1. ZnAg2SiTe4 in I-4, No. 82, temperature: 300, carriers: electrons, doping: 19: DFT (r2SCAN) electron mobility μ_e at 300 K along the second-highest-mobility axis (AMSET) 876 cm2/V·s, polar optical phonon (POP) fraction of intrinsic electron scattering at 300 K 93 %, Fröhlich scattering rate for electrons in the pristine material at 300 K 12.0 per ps, μ_e (n = 10¹⁹ cm⁻³, 300 K, AMSET) 476 cm2/V·s, electrical conductivity σ calculated with AMSET for 10¹⁹ cm⁻³ electron doping at 300 K 762 S/cm, maximum n-type power factor along the best axis at 300 K (AMSET) 14.0 μW/(cm K²)
2. ordered Hf0.5Ti0.5O2 in P-1, No. 2, temperature: 300, carriers: electrons, doping: 19: DFT (r2SCAN) electron mobility μ_e at 300 K along the second-highest-mobility axis (AMSET) 3 cm2/V·s, polar optical phonon (POP) fraction of intrinsic electron scattering at 300 K 88 %, Fröhlich scattering rate for electrons in the pristine material at 300 K 86.8 per ps, μ_e (n = 10¹⁹ cm⁻³, 300 K, AMSET) 2 cm2/V·s, electrical conductivity σ calculated with AMSET for 10¹⁹ cm⁻³ electron doping at 300 K 4 S/cm, maximum n-type power factor along the best axis at 300 K (AMSET) 15.0 μW/(cm K²)